Relaxed structures from a DFT study of C on Si's site next to vanadium (V, which isn't a vacancy) on Si's site in SiC (P63mc); 4H polytype

They can include metastable forms, forms that only their symmetry keeps from distorting, and reference structures, such as a clean host or a free molecule. Many lattices were held, and may come from another functional. Learned potentials proposed many of the starting structures, and made any amorphous part.

A supercell with the defect (81 C, 78 Si and 1 V atoms, net moment 1 μB), relaxed in r2SCAN:
160
Lattice="-6.1558 10.6622 0 7.6948 -2.6655 -10.0772 -12.3116 -5.3311 0" pbc="T T T"
Si 0.033 -5.344 -10.065
Si 1.563 -2.699 -10.069
Si 4.571 -2.703 -10.065
Si -9.215 -0.008 -10.076
Si 3.082 0 -10.075
Si -7.695 2.662 -10.075
Si -4.608 2.711 -10.069
Si -1.559 2.71 -10.07
C -3.121 5.336 -10.072
C -3.095 5.333 -8.392
C -6.157 -5.335 -8.191
C -3.077 -5.328 -8.187
C -7.692 -2.665 -8.191
C -4.616 -2.667 -8.189
C -1.54 -2.663 -8.188
C 1.534 -2.662 -8.188
C 4.611 -2.658 -8.186
C -9.23 -0.002 -8.188
C -6.152 0.001 -8.189
C -3.078 0 -8.189
C -0.002 0.002 -8.19
C 3.078 0.005 -8.187
C -10.771 2.67 -8.189
C -7.697 2.664 -8.186
C -4.62 2.664 -8.187
C -1.54 2.666 -8.192
C 1.541 2.666 -8.191
C -6.164 5.331 -8.183
C 0.001 5.352 -8.16
Si -4.617 -6.217 -7.558
Si -6.157 -3.557 -7.56
Si -3.077 -3.553 -7.556
Si -0.005 -3.552 -7.556
Si -7.691 -0.889 -7.556
Si -4.617 -0.888 -7.558
Si -1.541 -0.888 -7.556
Si 1.539 -0.886 -7.56
Si 4.613 -0.885 -7.555
Si -9.235 1.776 -7.557
Si -6.158 1.777 -7.555
Si -3.08 1.776 -7.56
Si 0 1.781 -7.563
Si 3.08 1.78 -7.555
Si -7.699 4.441 -7.554
Si 1.537 4.443 -7.568
Si -4.609 4.451 -7.605
Si -1.56 4.456 -7.622
Si -3.084 7.092 -7.608
Si -0.003 7.122 -7.557
C -7.695 -6.217 -5.659
C -9.231 -3.551 -5.658
C -6.159 -3.555 -5.665
C -3.079 -3.552 -5.659
C -10.774 -0.888 -5.668
C -7.694 -0.889 -5.659
C -4.619 -0.889 -5.663
C -1.541 -0.888 -5.658
C 1.539 -0.887 -5.666
C -12.312 1.787 -5.662
C -9.236 1.777 -5.662
C -6.158 1.775 -5.657
C -3.08 1.77 -5.663
C 0 1.78 -5.669
C -10.775 4.445 -5.662
C -7.7 4.443 -5.658
C -4.606 4.448 -5.696
C -1.556 4.449 -5.7
C -6.164 7.112 -5.658
C -3.079 7.094 -5.695
Si -4.615 2.668 -5.05
Si -1.543 2.669 -5.054
Si -6.151 5.329 -5.054
Si -3.079 5.33 -5.051
Si -0.007 5.333 -5.06
Si -4.614 7.993 -5.053
Si -9.233 -5.329 -5.037
Si -6.153 -5.328 -5.031
Si -7.69 -2.664 -5.03
Si -4.621 -2.666 -5.047
Si -1.547 -2.661 -5.024
Si -9.235 0 -5.041
Si -6.156 -0.005 -5.028
Si -3.081 -0.007 -5.031
Si 0.001 0.003 -5.043
Si -10.774 2.668 -5.038
Si -7.698 2.665 -5.035
Si 1.54 2.668 -5.04
Si -9.242 5.334 -5.033
Si -1.542 7.995 -5.049
C -10.768 -2.666 -3.15
C -4.626 -2.669 -3.171
C -12.315 -0.005 -3.163
C -9.234 -0.002 -3.152
C 0 0.002 -3.158
C -13.85 2.666 -3.156
C -10.774 2.664 -3.15
C -4.615 2.665 -3.158
C -1.539 2.66 -3.158
C -6.148 5.323 -3.167
C -3.075 5.329 -3.16
C -4.612 7.992 -3.161
C -9.234 -5.332 -3.148
C -7.685 -2.665 -3.134
C -6.155 -0.013 -3.131
C -3.085 -0.016 -3.134
C -7.698 2.664 -3.144
C -12.306 5.339 -3.135
C -9.251 5.336 -3.142
C -7.708 7.998 -3.11
Si -10.772 -4.442 -2.519
Si -7.697 -4.444 -2.511
Si -12.31 -1.782 -2.525
Si -9.226 -1.777 -2.517
Si -6.13 -1.798 -2.485
Si -3.131 -1.796 -2.483
Si -13.847 0.888 -2.526
Si -10.774 0.885 -2.525
Si -7.694 0.882 -2.516
Si -4.619 0.888 -2.514
Si -1.544 0.876 -2.524
Si -15.386 3.552 -2.52
Si -12.307 3.559 -2.52
Si -9.239 3.557 -2.517
Si -6.153 3.55 -2.523
Si -3.075 3.551 -2.526
Si -7.692 6.195 -2.532
Si -4.613 6.215 -2.527
Si -10.778 6.257 -2.488
Si -6.143 8.891 -2.525
C -7.68 6.137 -0.667
C -10.768 -4.436 -0.623
C -6.021 -1.875 -0.554
C -12.308 -1.79 -0.627
C -9.203 -1.776 -0.623
C -1.56 0.844 -0.628
C -13.839 0.895 -0.628
C -10.77 0.886 -0.627
C -7.683 0.869 -0.623
C -4.623 0.896 -0.62
C -6.147 3.543 -0.627
C -3.07 3.549 -0.628
C -15.373 3.552 -0.625
C -12.291 3.584 -0.625
C -9.249 3.574 -0.623
C -13.858 6.217 -0.618
C -4.607 6.212 -0.63
C -10.786 6.414 -0.558
C -9.513 8.796 -0.559
C -6.082 8.915 -0.65
V -7.75 8.008 -0.069
Si -12.307 -5.33 0
Si -10.757 -2.664 0.001
Si -15.379 -0.001 -0.004
Si -12.309 -0.006 -0.002
Si -9.228 -0.001 0
Si -1.543 2.644 -0.003
Si -13.834 2.678 -0.001
Si -10.773 2.668 -0.001
Si -7.693 2.668 -0.002
Si -6.145 5.319 0.001

A supercell with the defect (49 C, 46 Si and 1 V atoms, net moment 1 μB), relaxed in r2SCAN:
96
Lattice="9.2337 5.3311 0 -9.2337 5.3311 0 0 5.3311 10.0772" pbc="T T T"
Si -0.024 0.045 0.005
Si -4.581 2.653 0.01
Si -6.145 5.315 0.002
Si -3.048 5.293 0.007
Si -0.046 5.295 0.01
Si 3.079 5.336 0.004
Si 6.163 5.376 0.004
Si -4.587 7.992 0.001
Si -1.534 8.007 0.002
C -1.555 2.665 1.691
C 1.549 2.683 1.925
C -6.156 5.329 1.892
C -3.08 5.332 1.89
C -0.006 5.334 1.893
C 3.076 5.337 1.896
C 6.151 5.33 1.888
C -4.611 7.995 1.89
C -1.539 8 1.891
C 1.536 7.997 1.888
C 4.611 7.997 1.896
C -0.001 10.663 1.887
Si -0.019 1.789 2.46
Si -4.616 4.442 2.523
Si -1.544 4.423 2.474
Si 4.616 4.442 2.52
Si 1.536 4.454 2.527
Si -6.152 7.107 2.518
Si -3.076 7.106 2.52
Si -0.002 7.11 2.52
Si 3.076 7.112 2.526
Si 6.165 7.113 2.477
Si -1.542 9.777 2.517
Si 1.537 9.775 2.519
C -1.542 4.425 4.386
C 1.536 4.452 4.424
C -6.151 7.11 4.419
C -3.077 7.104 4.411
C -0.001 7.108 4.415
C 3.074 7.113 4.425
C 6.166 7.11 4.391
C -4.615 9.772 4.414
C -1.54 9.772 4.408
C 1.537 9.774 4.417
C 4.617 9.775 4.418
C -0.015 12.445 4.384
Si -3.073 5.329 5.036
Si -0.012 5.33 5.033
Si 3.079 5.332 5.039
Si -7.701 7.999 5.026
Si -4.611 7.997 5.045
Si -1.543 7.997 5.026
Si 4.622 7.997 5.033
Si 7.693 7.995 5.031
Si -3.076 10.661 5.035
Si -0.006 10.663 5.032
Si 3.077 10.665 5.039
Si 1.531 8.001 5.054
C -0.022 5.335 6.928
C -4.608 7.996 6.939
C -1.55 7.994 6.899
C 4.622 7.992 6.926
C -6.151 10.656 6.921
C -3.076 10.651 6.935
C -0.008 10.652 6.934
C 3.074 10.662 6.925
C 6.162 10.667 6.936
C -1.541 13.325 6.92
C 1.532 13.323 6.925
C 1.523 7.999 6.966
Si 1.535 6.196 7.545
Si -1.548 6.258 7.583
Si -6.152 8.879 7.555
Si -3.054 8.866 7.585
Si -0.059 8.869 7.588
Si 3.086 8.891 7.558
Si 6.161 8.891 7.558
Si -4.614 11.543 7.557
Si 1.529 11.542 7.556
Si -1.543 11.552 7.56
Si 4.613 11.551 7.561
Si -0.008 14.221 7.554
C 1.545 6.138 9.411
C 3.151 8.913 9.437
C -1.556 6.415 9.515
C -2.939 8.787 9.52
C -0.278 8.792 9.506
C -6.126 8.868 9.452
C 6.184 8.916 9.452
C -4.595 11.524 9.453
C 1.512 11.518 9.452
C -1.544 11.562 9.456
C 4.609 11.555 9.457
C -0.014 14.242 9.45
V 1.485 8.005 10.018
C -1.583 8 10.074
Si 1.536 13.325 10.074

A supercell with the defect (49 C, 46 Si and 1 V atoms, net moment 1 μB), relaxed in HSE06:
96
Lattice="9.2337 5.3311 0 -9.2337 5.3311 0 0 5.3311 10.0772" pbc="T T T"
Si -0.025 0.047 0.004
Si -4.578 2.652 0.009
Si -6.144 5.315 0.001
Si -3.046 5.29 0.006
Si -0.049 5.294 0.01
Si 3.078 5.335 0.004
Si 6.164 5.378 0.004
Si -4.587 7.992 0
Si -1.534 8.007 0.002
C -1.555 2.665 1.679
C 1.547 2.683 1.925
C -6.156 5.329 1.892
C -3.08 5.332 1.89
C -0.006 5.335 1.893
C 3.076 5.337 1.896
C 6.151 5.33 1.888
C -4.611 7.995 1.89
C -1.539 8 1.891
C 1.536 7.997 1.888
C 4.611 7.997 1.896
C -0.001 10.663 1.887
Si -0.021 1.789 2.46
Si -4.616 4.442 2.523
Si -1.544 4.422 2.472
Si 4.616 4.442 2.52
Si 1.535 4.454 2.528
Si -6.152 7.108 2.518
Si -3.076 7.106 2.519
Si -0.002 7.11 2.52
Si 3.076 7.112 2.526
Si 6.166 7.114 2.475
Si -1.542 9.777 2.516
Si 1.537 9.775 2.519
C -1.542 4.424 4.385
C 1.536 4.452 4.424
C -6.151 7.11 4.419
C -3.077 7.104 4.411
C -0.001 7.108 4.415
C 3.074 7.113 4.425
C 6.167 7.11 4.389
C -4.615 9.772 4.414
C -1.54 9.771 4.408
C 1.536 9.775 4.417
C 4.618 9.775 4.418
C -0.016 12.445 4.383
Si -3.072 5.329 5.035
Si -0.013 5.33 5.033
Si 3.079 5.332 5.038
Si -7.701 7.999 5.025
Si -4.611 7.997 5.045
Si -1.543 7.997 5.025
Si 4.623 7.997 5.032
Si 7.692 7.995 5.032
Si -3.076 10.66 5.035
Si -0.007 10.663 5.032
Si 3.077 10.665 5.038
Si 1.53 8.002 5.054
C -0.023 5.336 6.929
C -4.608 7.997 6.94
C -1.55 7.994 6.898
C 4.623 7.992 6.926
C -6.152 10.656 6.921
C -3.075 10.651 6.936
C -0.009 10.652 6.935
C 3.074 10.663 6.925
C 6.162 10.668 6.937
C -1.541 13.325 6.921
C 1.532 13.323 6.926
C 1.522 8 6.966
Si 1.535 6.197 7.544
Si -1.548 6.26 7.585
Si -6.152 8.88 7.556
Si -3.053 8.866 7.587
Si -0.06 8.869 7.588
Si 3.086 8.89 7.557
Si 6.161 8.891 7.558
Si -4.614 11.543 7.557
Si 1.529 11.542 7.556
Si -1.543 11.552 7.56
Si 4.613 11.55 7.561
Si -0.008 14.222 7.554
C 1.547 6.143 9.413
C 3.146 8.909 9.437
C -1.557 6.426 9.519
C -2.929 8.782 9.524
C -0.282 8.787 9.511
C -6.125 8.867 9.453
C 6.184 8.917 9.453
C -4.593 11.522 9.453
C 1.511 11.517 9.453
C -1.544 11.563 9.456
C 4.608 11.554 9.457
C -0.013 14.244 9.45
V 1.483 8.004 10.02
C -1.582 7.999 10.075
Si 1.536 13.325 10.073

A supercell with the defect (49 C, 46 Si and 1 V atoms, net moment 1 μB), relaxed in PBEsol:
96
Lattice="9.2337 5.3311 0 -9.2337 5.3311 0 0 5.3311 10.0772" pbc="T T T"
Si -0.029 0.053 0.005
Si -4.577 2.655 0.01
C -1.586 2.663 0
Si -6.144 5.318 0.003
Si -3.045 5.287 0.006
Si -0.042 5.285 0.008
Si 3.076 5.336 0.004
Si 6.165 5.378 0.004
Si -4.586 7.989 0.002
Si -1.532 8.007 0.002
C -1.557 2.664 1.671
C 1.549 2.684 1.907
C -6.156 5.328 1.893
C -3.08 5.332 1.89
C -0.007 5.334 1.892
C 3.076 5.337 1.896
C 6.15 5.329 1.889
C -4.611 7.994 1.891
C -1.539 8 1.891
C 1.536 7.998 1.887
C 4.611 7.998 1.897
C -0.002 10.663 1.887
Si -0.023 1.792 2.453
Si -4.615 4.442 2.524
Si -1.544 4.418 2.47
Si 4.616 4.442 2.52
Si 1.535 4.456 2.524
Si -6.152 7.107 2.515
Si -3.075 7.106 2.521
Si -0.002 7.11 2.52
Si 3.075 7.113 2.526
Si 6.167 7.115 2.476
Si -1.542 9.777 2.517
Si 1.537 9.775 2.519
C -1.542 4.424 4.383
C 1.536 4.451 4.422
C -6.151 7.111 4.417
C -3.076 7.104 4.412
C -0.001 7.108 4.415
C 3.074 7.113 4.425
C 6.167 7.11 4.39
C -4.615 9.772 4.414
C -1.54 9.772 4.409
C 1.537 9.774 4.416
C 4.618 9.776 4.419
C -0.015 12.447 4.378
Si -3.072 5.329 5.037
Si -0.014 5.33 5.033
Si 3.079 5.332 5.038
Si -7.701 7.999 5.025
Si -4.611 7.998 5.046
Si -1.542 7.997 5.026
Si 4.623 7.998 5.033
Si 7.693 7.995 5.032
Si -3.076 10.661 5.036
Si -0.006 10.664 5.032
Si 3.077 10.665 5.039
Si 1.53 8.002 5.054
C -0.025 5.335 6.929
C -4.607 7.997 6.941
C -1.549 7.994 6.9
C 4.621 7.992 6.928
C -6.152 10.656 6.921
C -3.076 10.65 6.937
C -0.007 10.65 6.935
C 3.073 10.662 6.925
C 6.163 10.668 6.937
C -1.541 13.324 6.921
C 1.532 13.323 6.924
C 1.521 7.999 6.965
Si 1.534 6.199 7.543
Si -1.548 6.26 7.589
Si -6.153 8.88 7.555
Si -3.052 8.866 7.591
Si -0.055 8.869 7.596
Si 3.082 8.89 7.559
Si 6.16 8.891 7.559
Si -4.614 11.543 7.558
Si 1.529 11.542 7.556
Si 4.612 11.55 7.562
Si -1.542 11.551 7.561
Si -0.008 14.222 7.554
C 1.546 6.151 9.414
C 3.143 8.907 9.441
C -1.56 6.432 9.523
C -2.924 8.777 9.527
C -0.285 8.775 9.517
C -6.125 8.869 9.452
C 6.184 8.917 9.453
C -4.592 11.521 9.453
C 1.51 11.519 9.452
C -1.541 11.56 9.457
C 4.607 11.554 9.457
C -0.013 14.249 9.45
V 1.483 8.006 10.015
Si 1.536 13.327 10.073

A supercell with the defect (49 C, 46 Si and 1 V atoms, net moment 1 μB), relaxed in RPBE:
96
Lattice="9.2337 5.3311 0 -9.2337 5.3311 0 0 5.3311 10.0772" pbc="T T T"
Si -0.028 0.048 0.004
Si -4.579 2.655 0.009
C -1.585 2.666 -0.001
Si -6.144 5.316 0.002
Si -3.047 5.289 0.005
Si -0.044 5.29 0.007
Si 3.077 5.336 0.004
Si 6.165 5.377 0.003
Si -4.584 7.99 0.001
Si -1.533 8.007 0.002
C -1.556 2.665 1.679
C 1.548 2.684 1.921
C -6.156 5.329 1.893
C -3.08 5.332 1.89
C -0.006 5.334 1.892
C 3.076 5.337 1.896
C 6.151 5.329 1.889
C -4.611 7.994 1.891
C -1.539 7.999 1.892
C 1.536 7.998 1.887
C 4.611 7.997 1.897
C -0.002 10.663 1.887
Si -0.022 1.791 2.458
Si -4.615 4.442 2.524
Si -1.544 4.419 2.473
Si 4.616 4.442 2.52
Si 1.535 4.455 2.527
Si -6.152 7.107 2.517
Si -3.075 7.106 2.52
Si -0.002 7.11 2.52
Si 3.075 7.112 2.527
Si 6.167 7.115 2.477
Si -1.542 9.777 2.517
Si 1.537 9.775 2.519
C -1.542 4.424 4.383
C 1.536 4.452 4.424
C -6.15 7.111 4.418
C -3.077 7.104 4.411
C 0 7.108 4.415
C 3.074 7.113 4.425
C 6.167 7.11 4.39
C -4.615 9.772 4.414
C -1.54 9.772 4.408
C 1.537 9.774 4.417
C 4.618 9.775 4.418
C -0.016 12.446 4.381
Si -3.072 5.329 5.036
Si -0.014 5.33 5.033
Si 3.08 5.332 5.038
Si -7.701 7.999 5.025
Si -4.611 7.998 5.045
Si -1.542 7.997 5.025
Si 4.623 7.997 5.032
Si 7.693 7.995 5.032
Si -3.076 10.661 5.036
Si -0.006 10.664 5.032
Si 3.077 10.665 5.038
Si 1.53 8.002 5.055
C -0.025 5.335 6.928
C -4.608 7.997 6.94
C -1.55 7.994 6.899
C 4.622 7.992 6.926
C -6.152 10.656 6.921
C -3.076 10.65 6.936
C -0.008 10.651 6.935
C 3.073 10.663 6.925
C 6.163 10.667 6.937
C -1.541 13.324 6.921
C 1.532 13.323 6.925
C 1.522 7.999 6.967
Si 1.534 6.197 7.543
Si -1.548 6.258 7.588
Si -6.153 8.88 7.555
Si -3.054 8.867 7.589
Si -0.057 8.87 7.593
Si 3.085 8.891 7.558
Si 6.161 8.89 7.559
Si -4.614 11.543 7.557
Si 1.529 11.542 7.556
Si -1.542 11.551 7.561
Si 4.613 11.55 7.561
Si -0.008 14.221 7.554
C 1.546 6.141 9.411
C 3.152 8.911 9.437
C -0.013 14.245 9.45
C -1.558 6.425 9.52
C -2.931 8.781 9.524
C -0.286 8.786 9.511
C -6.125 8.868 9.452
C 6.185 8.917 9.452
C -4.593 11.522 9.453
C 1.511 11.518 9.452
C -1.543 11.562 9.456
C 4.608 11.555 9.457
V 1.484 8.008 10.015
Si 1.536 13.326 10.072
